crystal & symmetry & functional & remark & result \\
\hline
Magnéli phase V4O7 & - & the RPA on the spins' coupling (on r²SCAN+U's orbitals) & too small to rank the orders & lead of parallel spins by the RPA 3 meV per magnetic atom \\
V3MgO7 & #62 & the RPA on the spins' coupling (on r²SCAN+U's orbitals) & too small to rank the orders & lead of parallel spins by the RPA -3 meV per magnetic atom \\
ilmenite-type MnSnO3 & R-3 & the RPA on the spins' coupling (on r²SCAN+U's orbitals) & - & lead of parallel spins by the RPA -12 meV per magnetic atom \\
ilmenite-type MnNiO3 & - & the RPA on the spins' coupling (on r²SCAN+U's orbitals) & - & lead of parallel spins by the RPA -95 meV per magnetic atom \\
CoC5H5O4NS·3H2O & P21 & the RPA on the spins' coupling (on r²SCAN+U's orbitals) & too small to rank the orders & lead of parallel spins by the RPA 0.0 meV per magnetic atom \\
CoC6H2O4N2·4H2O & P-1 & the RPA on the spins' coupling (on r²SCAN+U's orbitals) & too small to rank the orders & lead of parallel spins by the RPA 0.0 meV per magnetic atom \\
NiSO4 & #63 & the RPA on the spins' coupling (on r²SCAN+U's orbitals) & - & lead of parallel spins by the RPA -7 meV per magnetic atom \\
olivine-type MnLiAsO4 & - & the RPA on the spins' coupling (on r²SCAN+U's orbitals) & - & lead of parallel spins by the RPA -11 meV per magnetic atom; coupling across one anion by the RPA -2.8 meV \\
MnSiF6 & #148 & the RPA on the spins' coupling (on r²SCAN+U's orbitals) & too small to rank the orders & lead of parallel spins by the RPA 0.0 meV per magnetic atom \\
MnNiDy2O6 & #14 & the RPA on the spins' coupling (on r²SCAN+U's orbitals) & - & lead of parallel spins by the RPA 6 meV per magnetic atom; coupling across one anion by the RPA 3.0 meV \\
delafossite FeAgO2 & #166 & the RPA on the spins' coupling (on r²SCAN+U's orbitals) & - & lead of parallel spins by the RPA -14 meV per magnetic atom \\
CuSr2TeO6 & #87 & the RPA on the spins' coupling (on r²SCAN+U's orbitals) & too small to rank the orders & lead of parallel spins by the RPA -4 meV per magnetic atom \\
FeVMoO7 & P-1 & the RPA on the spins' coupling (on r²SCAN+U's orbitals) & - & lead of parallel spins by the RPA -6 meV per magnetic atom \\
RuSr3LiO6 & #167 & the RPA on the spins' coupling (on r²SCAN+U's orbitals) & - & lead of parallel spins by the RPA -20 meV per magnetic atom \\
Ga2CoO4 & #227 & the RPA on the spins' coupling (on r²SCAN+U's orbitals) & - & lead of parallel spins by the RPA -7 meV per magnetic atom \\
MnBaRbO4 & #62 & the RPA on the spins' coupling (on r²SCAN+U's orbitals) & too small to rank the orders & lead of parallel spins by the RPA -2 meV per magnetic atom \\